Calculated properties

PBEsol+D3(BJ) predicts that fluorite-type MgF2 (space group Fm-3m) (remark: doubtful: it includes the strain energy of another functional's geometry) has an energy difference ΔE vs. the rutile-type polymorph of 120.4 meV per atom.